Calculated properties

Crystal & Symmetry & System & Theory & Surface energy [J/m^2] \\
\hline
Li₂PtPb & F4̄3m, cubic & (1 1 0) slab & r²SCAN+rVV10 & 0.87 \\
NiPtGe & P-62m & (10-11) surface, no spin & DFT-r2SCAN & 1.45 \\
BaNi2Ga3 & Cmcm & (010) surface, no spin & DFT-r2SCAN & 0.93 \\
Tl₂Zn₃O₄ & C2/c, monoclinic & (1 1 1̄) slab & r²SCAN+rVV10 & 0.64 \\